Computed values

bare Ni(111) surface, ordered monolayer of the thiol C10H5F17S (R-SH → RS* + ½ H2, R = 1H,1H,2H,2H-perfluorodecyl), 3.21 molecules per nm², 1 per cell by r2SCAN+rVV10 on rev-vdW-DF2 geometries (remark: not checked against measurements) → ΔE_rxn per molecule (vs uncoated surface + gas, negative if favourable) -2.77 eV, work function of the surface without the monolayer 5.02 eV
Cu replacing Co at the coincident-site interface formed by Si-terminated CoSi₂(111) and Ru(0001), one solute atom per 0.86 nm², matched at 7:13 surface cells, rotated by 5.2°, Ru strained by 2% and 2% by r²SCAN (remark: not checked against measurements; an idealized interface, with no sites tried inside the Ru; the conductor would break within itself first) → free surface segregation energy, bulk CoSi₂ substitutional site → CoSi₂ fracture surface (negative when surface-bound) -0.59 eV
β-Si₃N₄(0001) slab terminated by 6.0 NH₂ and 6.0 NH per square nanometer of surface, Sb atom (in C4H12N2Sb; bonded to 2 N, and to N of the surface) of the adsorbed product of the step N-H* + Sb(NMe2)3 → N-Sb(NMe2)2* + HNMe2, coverage 0.67 per nm² by PBEsol ΔSCF on r2SCAN+rVV10 geometries (remark: not checked against measurements; the product may have lower forms; less sure, as electrons probably drifted into a level that the hole pulls down) → core-level Sb 3d5/2 binding-energy shift (relative to Sb bonded to 3 N in gaseous Sb(NMe2)3) -1.16 eV
MgO, sodium–lithium defect pair (Na_Mg–Li_Mg), charge 0, spin 1, about C2v symmetry, nucleus: Na with 6 O at 2.20 to 2.27 Å, part of the defect, 2.27 Å from the atom with the most spin by HSE (remark: HSE06, which gave the structure, may spread the hole too far; the isotropic part lacks core polarization) → A(²³Na) principal component of smallest magnitude -2.11 MHz, ²³Na A-tensor eigenvalue with the second-largest absolute value -3.18 MHz, ²³Na HFC principal value Ai (largest in magnitude) -5.84 MHz
PtAl₂ (No. 225), free-standing [110] nanowire (d = 0.56 nm), 6 atoms per repeat, as Al4Pt2 by r²SCAN (remark: not checked against measurements; partly reconstructed from the ideal cut) → E − E_bulk per atom at 0 K 1.371 eV/atom, excess energy per unit nominal surface area at 0 K 1.80 J m-2
Pt (No. 225), Pt vacancy at the (111) unstable stacking fault along the 1/6[11-2] slip path by RPBE on r2SCAN geometries (remark: not checked against measurements) → E_seg at the site nearest the fault plane, negative for binding 0.094 eV, segregation energy at the lowest-energy site near the fault (negative = bound) -0.037 eV
reaction Ti(N(CH3)2)2Cl2* → Ti(N(CH3)2)2Cl* + Cl* on Al-terminated Al3Ti(110) precovered with 8.6 C per nm², 1.4 nm² cell by harmonic transition-state theory on optB88-vdW//rev-vdW-DF2 (remark: the same calculation in rev-vdW-DF2 missed its lab check on clean surfaces' barriers; the surface itself rearranges; the layer rearranges into a lower form than its reference; it may split as it lands; the layer has a lower arrangement that the search missed; the barrier may be too high, as the path starts above the reactants' lowest state; counts from the reactant's rearranged layer; may include a further rebuilding of the surface; the barrier may be too low, as DFT didn't follow the whole path) → lg(k_fwd/s⁻¹) at 200 °C 7.2, lg(k_fwd/s⁻¹) at 300 °C 8.2, lg(k_fwd/s⁻¹) at 400 °C 8.9
(0001)-oriented α-Al₂O₃ with a hydroxylated surface (15.3 bridging OH sites/nm²), gain peak (mostly the wag of CH2 bonded to C and Si) in the infrared difference spectrum (after less before, reacting groups only, field normal to the surface, 20 cm-1 line width) of the step O-H* + Si(nPr)Cl3 → O-Si(nPr)Cl2* + HCl, 1.4 nm² cell by r2SCAN+rVV10 (remark: such values missed their lab check in r2SCAN+rVV10; the product may have lower forms) → harmonic frequency 1211 cm-1
Be atom dissolved interstitially in amorphous Ru₇₀Ta₃₀, relaxed from the largest voids, mean over sites by PBEsol on r2SCAN geometries (remark: the same calculation in r2SCAN missed its lab check; a learned potential made the glass; some hops end in hardly any well; single hops understate the barrier to diffusion) → minimum single-hop barrier 1.30 eV
m-ZrO₂, vacancy–tantalum defect pair (Va_O–Ta_Zr), in its lowest form at each charge by HSE (remark: the supercell may bias an open shell's anisotropy; not checked against measurements) → ΔE^f (q = 0, hydrostatic, ΔV/V0 = -1.5%) -85 meV, ΔE^f (q = 0, hydrostatic, ΔV/V0 = +1.5%) 80 meV, change in defect formation energy at -2% biaxial strain in the (001) plane for charge state 0 -145 meV, change in defect formation energy at +2% biaxial strain in the (001) plane for charge state 0 53 meV, formation energy change ΔE_form of the defect in charge state 0 (uniaxial stress ∥ [100], -1% strain) -21 meV, formation energy change ΔE_form of the defect in charge state 0 (uniaxial stress ∥ [100], +1% strain) 18 meV
NiSi (No. 62), random substitution of silicon by antimony, 12.0 per 100 lattice sites, or 24% of the Si sites, atoms at rest, averaged over directions by PBEsol + Kubo-Greenwood (remark: a cell changed shape, which a film might not allow) → electrical resistivity in the T → 0 limit 50.7 μΩ cm, ρ_res/c (c = defect concentration) 4.2 μΩ cm per % of sites
Hf₀.₅Zr₀.₅O₂:Sr (Pca2₁, 3.12% cation-site substitution, 1.56% of O sites vacant for charge balance), (111) film at -2% biaxial strain, one quasi-random Zr16Hf15SrO63 cell, uniform polarization reversal through the tetragonal structure by HSE06 on r2SCAN+rVV10 geometries (remark: not checked against measurements; the tetragonal structure is distorted) → energy barrier for polarization reversal 46.2 meV per formula unit